First-principles data

| Compound | Symmetry | Functional | Result |
|---|---|---|---|
| Sr7Pd24ZrO32 | Im-3, No. 204 | r2SCAN | density 7.87 g/cc; signed distance to the hull of all other phases (positive above) 26 meV per atom; cohesive energy 4.58 eV/atom; total DOS at the Fermi energy 0.09 per eV per atom |
| KLiMgTe2 | I-4m2, No. 119 | r2SCAN | density 3.47 g/cc; signed distance to the hull of all other phases (positive above) -17 meV per atom; cohesive energy 2.95 eV/atom |
| La12Ni23Rh36Bi | P-6m2, No. 187 | r2SCAN | density 9.86 g/cc; signed distance to the hull of all other phases (positive above) 22 meV per atom; cohesive energy 5.25 eV/atom; total DOS at the Fermi energy 0.93 per eV per atom |
| Li4GaF7 | F-43m, No. 216 | r²SCAN+rVV10 | density 2.80 g/cc; signed distance to the hull of all other phases (positive above) 51 meV per atom; cohesive energy 4.40 eV/atom |